Computed values

formula, system, method, remark, average effective coordination number (ECN) of aluminum atoms, mean Al–ligand bond length [Å], average Bader charge of Al [e], shortest interatomic distance between Al and H [Å], mean bond-vector change far from the dopant atoms [Å]
"free-standing ZrO2 slab (parent phase: polar orthorhombic Pca21, orientation: (010), cation layers: 6)", "polar axis c, 2×1 cell, bare, 1 Al for Zr and 1 interstitial H per 54 Å² cell, dopants in the outermost cation layer", r²SCAN+rVV10, not checked against measurements, 4.9, 1.844, 2.50, 2.49, 0.01